Calculated properties

Mg4IrPtIn2 [P-6m2] | GGA-PBEsol | elastic constant C33 146.4 GPa | elastic constant C44 24.15 GPa | Poisson's ratio (Hill average) 0.346 | longitudinal speed of sound in a polycrystal 4.166 km/s | transverse speed of sound in a polycrystal 2.022 km/s | elastic Debye temperature 252.6 K
NbCo4Al5 [P4/mmm] | HSE | elastic constant C33 308.1 GPa | elastic constant C44 158.0 GPa | Poisson's ratio (Hill average) 0.216 | longitudinal speed of sound in a polycrystal 7.628 km/s | transverse speed of sound in a polycrystal 4.592 km/s | elastic Debye temperature 657.8 K